Simulation summary

## interstitial hydrogen in amorphous tin zinc oxide (Sn:Zn = 1:2)
HSE06 (relaxed in HSE06) results
remark: a learned potential made the glass; not checked against measurements; the RPA puts such levels lower in energy; some of its traps are shallow in r2SCAN, and may ionise in a larger cell
σ over samples of E(+1/-1), each charge state at its most stable site: 0.20 eV

## an O vacancy in amorphous In-Ga-Zn oxide (In:Ga:Zn = 2:1:2)
HSE06 hybrid DFT results
remark: a learned potential made the glass; not checked against measurements; the RPA puts such levels lower in energy
σ over samples of E(+2/0), each charge state at its most stable site: 0.17 eV